{"compound": "monoclinic (P21/c) HfO2 with Ba on 3.12% of the cation sites and compensating vacancies on 1.56% of the O sites", "system": "clamped to the polar phase's (001) plane at +3% biaxial strain, in its own lowest orientation, one quasi-random Hf31BaO63 cell", "method": "r²SCAN+rVV10", "mean Bader charge of Ba [e]": 1.54, "mean Bader charge of Hf [e]": 2.72, "mean Bader charge of O [e]": -1.36}